DFT results

crystal & symmetry & method & result \\
\hline
MnTeS & P2/m & r²SCAN+rVV10 & magnetisation μ$_{0M}$ 0.56 T; spin polarization ratio at the Fermi level 65 % \\
Co3Ni4Ir & C2/m & r2SCAN & magnetisation μ$_{0M}$ 1.18 T; spin polarization ratio at the Fermi level -61 % \\
FePt5 & P-62m & r2SCAN & magnetisation μ$_{0M}$ 0.70 T; spin polarization ratio at the Fermi level -39 % \\
Ce1 Rb1 S4 Ti1 & No. 11 & r²SCAN+rVV10 & magnetisation μ$_{0M}$ 0.060 T \\
Cs$_2$CrCl$_5$·4H$_2$O & No. 15 & r²SCAN+U & magnetisation μ$_{0M}$ 0.096 T \\
CuV2Se2S2 & F-43m & r2SCAN & magnetisation μ$_{0M}$ 0.28 T \\
Mo1 P1 Ru1 & No. 189 & r2SCAN & magnetisation μ$_{0M}$ 0.076 T; spin polarization ratio at the Fermi level -22 % \\
Fe2 Ga1 Sc6 & No. 71 & r2SCAN & magnetisation μ$_{0M}$ 0.13 T; spin polarization ratio at the Fermi level -15 % \\
Co2 Mg1 Sc3 & No. 123 & r2SCAN & magnetisation μ$_{0M}$ 0.11 T; spin polarization ratio at the Fermi level 86 % \\
Co1 Fe1 Rh1 Zn1 & No. 216 & r2SCAN & magnetisation μ$_{0M}$ 1.13 T; spin polarization ratio at the Fermi level -62 % \\
Ba3ZnP3 & Cmce & r²SCAN+rVV10 & magnetisation μ$_{0M}$ 0.032 T; spin polarization ratio at the Fermi level -29 % \\
I4 Na1 Pa1 & No. 12 & r²SCAN+rVV10 & magnetisation μ$_{0M}$ 0.098 T \\
Mn2 Pd9 Sn1 & No. 123 & r2SCAN & magnetisation μ$_{0M}$ 0.61 T; spin polarization ratio at the Fermi level -28 % \\
Pd2 Pt5 Rh1 & No. 69 & r2SCAN & magnetisation μ$_{0M}$ 0.39 T; spin polarization ratio at the Fermi level -20 % \\
Ni2PdPt & Pmmm & r2SCAN & magnetisation μ$_{0M}$ 0.56 T; spin polarization ratio at the Fermi level -71 % \\
In3 Nb1 Ti6 & No. 11 & r2SCAN & magnetisation μ$_{0M}$ 0.15 T; spin polarization ratio at the Fermi level -11 % \\
Mg1 Mn3 O7 & No. 148 & r²SCAN+U & magnetisation μ$_{0M}$ 0.88 T \\
F1 Mn3 O5 & No. 12 & r²SCAN+U & magnetisation μ$_{0M}$ 1.32 T; spin polarization ratio at the Fermi level 100 % \\
As1 Cr2 O6 & No. 136 & r²SCAN+U & magnetisation μ$_{0M}$ 0.68 T; spin polarization ratio at the Fermi level 100 % \\
Br8 Ce1 K1 Pb2 & No. 10 & r²SCAN+U & magnetisation μ$_{0M}$ 0.025 T \\
Ba7 La1 & No. 225 & r2SCAN & magnetisation μ$_{0M}$ 0.027 T; spin polarization ratio at the Fermi level 67 % \\
Ni3 Pd3 Pt1 & No. 148 & r2SCAN & magnetisation μ$_{0M}$ 0.50 T; spin polarization ratio at the Fermi level -72 % \\
C2 Cu1 S1 Ti4 & No. 187 & r2SCAN & magnetisation μ$_{0M}$ 0.099 T; spin polarization ratio at the Fermi level -17 % \\
C1 Cl18 Na1 W6 & No. 1 & r²SCAN+U+rVV10 & magnetisation μ$_{0M}$ 0.056 T \\
Li2PbPuBr8 & P-1 & r²SCAN+rVV10 & magnetisation μ$_{0M}$ 0.12 T \\
Ca2 Co12 P7 & No. 174 & r2SCAN & magnetisation μ$_{0M}$ 0.35 T; spin polarization ratio at the Fermi level 45 % \\
Fr2 Pa2 S5 & No. 64 & r²SCAN+rVV10 & magnetisation μ$_{0M}$ 0.092 T \\
Cr4 Pu1 S8 & No. 166 & r2SCAN & magnetisation μ$_{0M}$ 0.45 T; spin polarization ratio at the Fermi level 100 % \\
Co5 Fe6 Mn1 & No. 65 & r2SCAN & magnetisation μ$_{0M}$ 2.47 T; spin polarization ratio at the Fermi level -45 % \\
YTiMnSi2 & I-4m2 & r2SCAN & magnetisation μ$_{0M}$ 0.23 T; spin polarization ratio at the Fermi level -37 % \\
Cr2 Cu1 Mn3 O24 P6 & No. 1 & r²SCAN+U & magnetisation μ$_{0M}$ 0.11 T; spin polarization ratio at the Fermi level 100 % \\
In1 Y5 Zn2 & No. 140 & r2SCAN & magnetisation μ$_{0M}$ 0.052 T; spin polarization ratio at the Fermi level -4 % \\